According to r²SCAN+rVV10 shifted to the HSE06 gap, orthorhombic cesium cerium scandium sulfide (CsCeScS5) (space group #63) has a refractive index in the long-wavelength limit of 2.48, a high-frequency dielectric constant of 6.14, a n(589 nm) of 2.94, a long-wavelength birefringence of 0.147, an optical birefringence at 589 nm of 0.311 and a lowest photon energy with direct absorption coefficient α_dir ≥ 1 μm⁻¹ of 1.89 eV.